Calculated properties

At the RPBE//rev-vdW-DF2 level, H2 on Mo(321) in the presence of preadsorbed acac (2.4 ligands/nm²) (1.67 nm² cell, acac: acetylacetonate) (remark: the same calculation in rev-vdW-DF2 missed its lab check on clean surfaces; it may split as it lands; the clean surface's cell may differ in width) shows an E_ads − E_ads(clean surface), positive if weaker of 0.16 eV.
At the RPBE//rev-vdW-DF2 level, OH_ad on the rhodium (111) facet already bearing Cp ligands at a surface density of 1.9 nm⁻² (1.57 nm² cell) (remark: the same calculation in rev-vdW-DF2 missed its lab check on clean surfaces; the clean surface's cell may differ in width) shows an E_ads − E_ads(clean surface), positive if weaker of -0.02 eV.
At the rev-vdW-DF2 level, atomic O adsorbed on Ru(10-15) precovered with 8.9 O per nm² (1.69 nm² cell) (remark: this method missed its lab check on clean surfaces; the layer rearranges into a lower form than its reference; the search may have missed a lower arrangement of the layer; the clean surface's cell may differ in width) shows an E_ads − E_ads(clean surface), positive if weaker of 1.09 eV.
At the rev-vdW-DF2 level, Ir(EtCp)(cod) adsorbed on Ir(211) precovered with 7.7 CO per nm² (1.82 nm² cell, cod: 1,5-cyclooctadiene) (remark: this method missed its lab check on clean surfaces; an adsorbate's ring lies on the surface, and has nearly left its metal; it binds differently on the clean surface) shows an E_ads − E_ads(clean surface), positive if weaker of 2.47 eV.